Within r²SCAN, the 197Au Mössbauer spectrum of Ca3CuAu (C2/m) is found to have a gold quadrupole splitting Δ of -1.50 mm/s, a V_zz(Au) of -14.0 ×10²¹ V/m² and a (V_xx − V_yy)/V_zz at the Au site of 0.20.

Within r²SCAN, the 193Ir nuclear gamma resonance (NGR) spectrum of Ca2GaIr2 (C2/c, No. 15) is found to have an iridium quadrupole splitting Δ of -4.59 mm/s, a V_zz(Ir) of -29.0 ×10²¹ V/m² and a (V_xx − V_yy)/V_zz at the Ir site of 0.39.